First-principles data

Calculations on YSc2Te (Cmcm) with r2SCAN+rVV10 yield an yttrium 4d density of states at the Fermi energy per eV per yttrium atom of 0.73, a scandium 3d density of states at the Fermi energy per eV per scandium atom of 0.97, a tellurium 5s density of states at the Fermi energy per eV per tellurium atom of 0.007 and a tellurium 5p density of states at the Fermi energy per eV per tellurium atom of 0.059.

With r2SCAN, we obtain for monoclinic CaRuSi2 (P2_1/m) a calcium 3d density of states at the Fermi energy per eV per calcium atom of 0.31, a ruthenium 4d density of states at the Fermi energy per eV per ruthenium atom of 0.57 and a silicon 3p density of states at the Fermi energy per eV per silicon atom of 0.22.